Calculated properties

Li2Be2CTe [P4mm], at 15 GPa
functional: PBE
DOS within ~0.2 eV of EF: 0.170 states/eV per atom

ZrTaNb2N4 [P3m1], +2.4% biaxial strain in the (0001) plane
functional: PBE
DOS within ~0.2 eV of EF: 0.269 states/eV per atom

MoReS2Se2, sheet, +3% uniaxial strain in its plane, at right angles to a shortest lattice vector
functional: PBE+SOC
DOS within ~0.2 eV of EF: 0.477 states/eV per atom

CaCuGeSe3 [P-6]
functional: r2SCAN
DOS within ~0.2 eV of EF: 0.298 states/eV per atom

CoV2RuO6 [R3], +2% biaxial strain in the (0001) plane
functional: LDA
DOS within ~0.2 eV of EF: 0.591 states/eV per atom
spin polarisation near the Fermi level: 97.68 %
maximum spin magnetic moment on a single atom: 1.261 Bohr magnetons

MgNd2Cu2 [P4/mbm], -1.6% biaxial strain in the (001) plane
functional: PBEsol
remark: doubtful
DOS within ~0.2 eV of EF: 3.920 states/eV per atom
strain energy: 26.96 meV per atom

TaWMo2N4 [P3m1], -1% uniaxial strain along [0001]
functional: PBEsol
DOS within ~0.2 eV of EF: 0.345 states/eV per atom
strain energy: 2.406 meV per atom
tension-positive uniaxial stress: -6.964 GPa

InGa2Bi3 [P3m1], +1.5% biaxial strain in the (10-10) plane
functional: LDA
DOS within ~0.2 eV of EF: 0.151 states/eV per atom

CoNiCu2 [P4mm], -3.6% biaxial strain in the (001) plane, other dimensions held
functional: LDA
DOS within ~0.2 eV of EF: 0.745 states/eV per atom
average Fermi velocity: 3.459 10⁵ m/s
spin polarisation near the Fermi level: -40.37 %
maximum spin magnetic moment on a single atom: 1.294 Bohr magnetons
strain energy: 44.96 meV per atom
half-trace of the in-plane stress tensor (compression negative): -20.77 GPa

HfNbN2 [P-6m2], +1.5% biaxial strain in the (0001) plane
functional: revPBE
DOS within ~0.2 eV of EF: 0.403 states/eV per atom
average Fermi velocity: 4.321 10⁵ m/s

ZrPtAs2Cl2 [P2/m]
functional: PBE
DOS within ~0.2 eV of EF: 0.364 states/eV per atom

Ag5In4Sn [Cm], -1% biaxial strain in the (010) plane
functional: r2SCAN+D3(BJ)
DOS within ~0.2 eV of EF: 0.324 states/eV per atom

SnCdO2 [P4/nmm]
functional: LDA
DOS within ~0.2 eV of EF: 0.199 states/eV per atom

GeTaCSn [P3m1]
functional: PBE
DOS within ~0.2 eV of EF: 0.497 states/eV per atom
average Fermi velocity: 4.473 10⁵ m/s

Ni3Pt [P-6m2], on the lattice of Ni3Fe
functional: SCAN
DOS within ~0.2 eV of EF: 1.542 states/eV per atom
average Fermi velocity: 2.376 10⁵ m/s
spin polarisation near the Fermi level: -81.02 %
maximum spin magnetic moment on a single atom: 0.842 Bohr magnetons

In2NP [R3m]
functional: PBE+D3(BJ)
DOS within ~0.2 eV of EF: 0.122 states/eV per atom

VW2CN2 [Cm], +1.5% biaxial strain in the (010) plane
functional: PBE
DOS within ~0.2 eV of EF: 0.357 states/eV per atom
strain energy: 11.71 meV per atom
half-trace of the in-plane stress tensor (compression negative): 12.23 GPa

ordered In0.75Al0.25P [Pmmm]
functional: PBE
DOS within ~0.2 eV of EF: 0.317 states/eV per atom

CrCoBr4 [Cmmm], at 6 GPa
functional: PBE
DOS within ~0.2 eV of EF: 0.535 states/eV per atom
spin polarisation near the Fermi level: 98.93 %
maximum spin magnetic moment on a single atom: 2.807 Bohr magnetons

Li2Ag4S3 [P-3m1]
functional: LDA
remark: doubtful
DOS within ~0.2 eV of EF: 0.108 states/eV per atom

RbInPdO3 [Imm2], on the lattice of RbDyPdO3
functional: PBEsol
remark: doubtful
DOS within ~0.2 eV of EF: 0.175 states/eV per atom

In2NAs [R3m], -2% uniaxial strain along [0001]
functional: LDA
DOS within ~0.2 eV of EF: 0.132 states/eV per atom

β-CoGa, -1.5% biaxial strain in the (001) plane
functional: LAK
DOS within ~0.2 eV of EF: 0.555 states/eV per atom
average Fermi velocity: 2.594 10⁵ m/s
strain energy: 3.091 meV per atom
half-trace of the in-plane stress tensor (compression negative): -2.880 GPa

TiNbSi4 [F222], -0.8% uniaxial strain along [100]
functional: PBEsol
DOS within ~0.2 eV of EF: 0.262 states/eV per atom
strain energy: 1.147 meV per atom
tension-positive uniaxial stress: -2.995 GPa

SnPtSe4 [P2/m]
functional: vdW-DF2
remark: doubtful
DOS within ~0.2 eV of EF: 0.074 states/eV per atom

ordered W0.8Mo0.2N [P-6m2], +0.5% uniaxial strain along [0001]
functional: optB88-vdW
DOS within ~0.2 eV of EF: 0.543 states/eV per atom

BaCaPd4As4 [I4/mmm]
functional: r2SCAN
DOS within ~0.2 eV of EF: 0.295 states/eV per atom

NbTaCSi [R3m], on the lattice of HfTaCSi
functional: LDA
DOS within ~0.2 eV of EF: 0.691 states/eV per atom
average Fermi velocity: 4.871 10⁵ m/s

ScAu2 [I4/mmm]
functional: PBEsol
DOS within ~0.2 eV of EF: 0.350 states/eV per atom
average Fermi velocity: 5.813 10⁵ m/s

ThSi [P63/mmc], started as wurtzite
functional: r2SCAN+SOC
DOS within ~0.2 eV of EF: 0.267 states/eV per atom
average Fermi velocity: 2.776 10⁵ m/s
total energy with respect to the Pnma structure: 437.7 meV per atom

Li2Br3 [R-3c]
functional: PBEsol
DOS within ~0.2 eV of EF: 1.031 states/eV per atom

Ni4SiGe3 [Pm], +2% uniaxial strain along [010], other dimensions held
functional: r2SCAN
DOS within ~0.2 eV of EF: 0.273 states/eV per atom
strain energy: 3.345 meV per atom
tension-positive uniaxial stress: 4.115 GPa